triclinic SnGe₂SiSeS₇ (P1) / LAK (remark: doubtful: it includes the strain energy of another functional's geometry) / energy of formation -0.5 eV/atom
orthorhombic Sc₆Rh₅Ge (Immm), (001) surface plane, d_slab = 20.5 Å / r2SCAN+rVV10 / work function 3.9 eV
orthorhombic Au₂Zn₃ (Fdd2), (100) surface plane, d_slab = 6.9 Å / r2SCAN+D4 / density of states within about 0.2 eV of the Fermi level 0.225 states/eV per atom
Ta2NbMoS8 (Pmm2) / r2SCAN+D3(BJ) / lattice constant a 3.289 Å / lattice constant b 12.23 Å / lattice constant c 5.712 Å
monoclinic TaNb₅Mo₆ (C2/m), Mn_Nb defect (site 3 of 3), on 1 of 10 sublattice sites / PBEsol / density of states within about 0.4 eV of the Fermi level 0.659 states/eV per atom
TiMoS2Se2 (P3m1), Br substituting for S (next to 3 Ti), 1 in 8 / HISS / density of states within about 0.4 eV of the Fermi level 0.191 states/eV per atom
Cs2Li3Br5 (C2/m) / HSE06 / lattice constant a 15.78 Å / lattice constant b 4.394 Å / lattice constant c 10.15 Å / density 3.568 g/cm³ / mean distance to the nearest neighbour 2.758 Å / β of the conventional cell 114.9 °
NiO2 (P63mc), sheet, 1 layer / rVV10 / ionization energy 8.3 eV